{"formula": "4H-SiC", "sg": "P63mc", "case": "Sc on Si's site next to interstitial F, 4H polytype, charge 0, C1 symmetry, local vibrational mode: the only one, mainly a stretch of C-F", "xc": "r²SCAN", "mode kinetic energy fraction on the defect F": 0.52, "squared amplitude of the normalized mass-weighted eigenvector on a C atom 1.43 Å from the defect F": 0.39, "inclination to the c axis of the motion of the fluorine atom in the defect [degrees]": 4}
{"formula": "glassy Al2SiO5", "case": "one Kr atom", "xc": "PBE0-D3(BJ) on r2SCAN+rVV10 geometries", "remark": "not checked against measurements; a learned potential made the glass; in some cells counted from a lower form of the glass", "median lowest-site insertion energy E_ins (5 cells, free-gas reference, negative = bound) [eV]": 0.54}